C30H28N2O4 in P-1 by r2SCAN+rVV10 => electrons per atom (filled shells, C 2p) 2.8, band centre from the valence band top (filled shells, C 2p) -4.51 eV, electrons per atom (filled shells, H 1s) 0.8, band centre from the valence band top (filled shells, H 1s) -5.21 eV, electrons per atom (filled shells, O 2p) 4.6, band centre from the valence band top (filled shells, O 2p) -3.28 eV
monoclinic Ag₂CuLa₈ in C2/m by r2SCAN meta-GGA => electrons per atom (filled shells, La 5d) 2.3, band centre from the Fermi level (filled shells, La 5d) -1.18 eV, electrons per atom (filled shells, La 4f) 0.1, band centre from the Fermi level (filled shells, La 4f) -0.91 eV, electrons per atom (filled shells, Cu 3d) 9.7, band centre from the Fermi level (filled shells, Cu 3d) -3.09 eV
hexagonal SnNi in P6₃/mmc by r2SCAN meta-GGA => electrons per atom (filled shells, Ni 3d) 8.9, band centre from the Fermi level (filled shells, Ni 3d) -2.01 eV, electrons per atom (filled shells, Sn 5s) 1.5, band centre from the Fermi level (filled shells, Sn 5s) -7.44 eV, electrons per atom (filled shells, Sn 5p) 2.7, band centre from the Fermi level (filled shells, Sn 5p) -3.36 eV
monoclinic Ta₂Ti₂C₃ in C2/m by r2SCAN meta-GGA => electrons per atom (filled shells, Ti 3d) 2.8, band centre from the Fermi level (filled shells, Ti 3d) -3.00 eV, electrons per atom (filled shells, Ta 5d) 3.8, electrons per atom (filled shells, C 2p) 3.3, band centre from the Fermi level (filled shells, C 2p) -4.10 eV